| compound | case | functional | remark | ΔE relative to the polar Pca2_1 film [meV per formula unit] |
|---|---|---|---|---|
| Pbcn-phase HfO2 | clamped to the polar phase's (011) plane at +3% biaxial strain, in its own lowest orientation | DFT-LDA | not checked against measurements | 99.4 |